First-principles data

[SCAN] La2Zr2O7 [Fd-3m], -2% biaxial strain in the (001) plane: electron effective mass = 1.00 m0